First-principles data

CaV2O6 [C2/m]; r²SCAN; vibrational free energy at 50 K 74 meV/atom; vibrational free energy at 100 K 72 meV/atom; vibrational free energy at 200 K 64 meV/atom; vibrational free energy at 298 K 48 meV/atom; vibrational free energy at 600 K -34 meV/atom; vibrational free energy at 1000 K -198 meV/atom
FeRb3O3 [C2/m]; r2SCAN+U; vibrational free energy at 50 K 39 meV/atom; vibrational free energy at 100 K 34 meV/atom; vibrational free energy at 200 K 14 meV/atom; vibrational free energy at 298 K -16 meV/atom; vibrational free energy at 600 K -150 meV/atom; vibrational free energy at 1000 K -384 meV/atom
Pt2GaCrO8 [Cmmm]; r²SCAN; vibrational free energy at 50 K 77 meV/atom; vibrational free energy at 100 K 76 meV/atom; vibrational free energy at 200 K 69 meV/atom; vibrational free energy at 298 K 56 meV/atom; vibrational free energy at 600 K -18 meV/atom; vibrational free energy at 1000 K -170 meV/atom
ThHTeI [R3m]; r2SCAN+rVV10; vibrational free energy at 50 K 54 meV/atom; vibrational free energy at 100 K 49 meV/atom; vibrational free energy at 200 K 26 meV/atom; vibrational free energy at 298 K -5 meV/atom; vibrational free energy at 600 K -138 meV/atom; vibrational free energy at 1000 K -370 meV/atom